1. rhombohedral lanthanum aluminum oxide (space group R$\bar{3}$c), N-N pair (N$_{\mathrm{O}}$–N$_{\mathrm{O}}$), lowest-energy configuration for each charge state: DD-r²SCAN (remark: not checked against measurements) (+4/+3) CTL above the VBM 1.34 eV
2. ordered Hf$_{0.5}$Zr$_{0.5}$O$_2$ (space group Pc), S substituting for O (S$_{\mathrm{O}}$), O site, 2 Hf + 1 Zr neighbours at a mean 2.11 Å, net moment 0 μB at charge +2 and 1 μB at charge +1, metastable form at charge +1: HSE06 hybrid DFT (remark: one charge is never the lowest (negative U)) (+2/+1) CTL above the VBM 2.44 eV, (+2/+1) CTL below the CBM 3.17 eV
3. β-Ga2O3 (space group C2/m), Os on Ga's site, on the Ga site with 6 O neighbours at a mean 2.00 Å, net spin 2 μB at charge +1 and 1 μB at charge 0: HISS (remark: this method missed its lab check) (+1/0) CTL above the VBM 3.95 eV, (+1/0) CTL below the CBM 1.44 eV
4. gallium(III) phosphide (GaP), Ti substituting for Ga (Ti$_{\mathrm{Ga}}$), total spin moment of 0 μB in the +1 charge state and 1 μB in the 0 charge state: r2SCAN meta-GGA (remark: this method missed its lab check) (+1/0) CTL above the VBM 0.57 eV, (+1/0) CTL below the CBM 1.28 eV [expt.: GaP (F-43m): defect level above the valence band 1 eV (for Ti, donor, Ti3+/Ti4+, Ga site, capacitance spectroscopy), defect level above the valence band 1 eV (for Ti, donor)]